DFT (r2SCAN) gives Y3ScO6 [R3] (-0.8% uniaxial strain along [0001]) an energy relative to the unstrained cell of 0.403 meV/atom and a uniaxial stress, positive in tension of -1.177 GPa. DFT (r2SCAN) predicts that tetragonal PbPd7P2 [I4/mmm] (-2.4% (001) biaxial strain) (remark: doubtful) has a density of states within about 0.2 eV of the Fermi level of 0.395 states/eV per atom. PET-MAD-S 1.6+D3(BJ) (machine-learned potential) gives monoclinic Bi6S2Te7 [C2/m] (-1.5% (100) biaxial strain) a volume of 32.5 Å³/atom. DFT (PBEsol) gives Cu4ZrS4 [I-42m] a hole mass (harmonic mean over directions) of 1.636 m_e and a median energy of the optical transitions of 3.768 eV. DFT (r2SCAN) gives tetragonal Al3Co2Mn [P4/mmm] (remark: doubtful: the cell isn't fully relaxed) a volume of 12.0 Å³/atom. rev-vdW-DF2 predicts that tetragonal Y4O4IBr3 [I4mm] has a density of 5.103 g/cm³, a mean distance to the nearest neighbour of 2.557 Å, a lattice constant a of 5.448 Å, a lattice constant c of 17.24 Å and a mean distance from the Y site to its 4 nearest neighbours of 2.229 Å. GW (G0W0 from r2SCAN) predicts that monoclinic Hg3MgSe4 [C2/m] has a calculated smallest direct gap of 1.312 eV. DFT (PBEsol) predicts that monoclinic Zr6CN5 [C2/m] has a density of states within about 0.4 eV of the Fermi level of 0.285 states/eV per atom.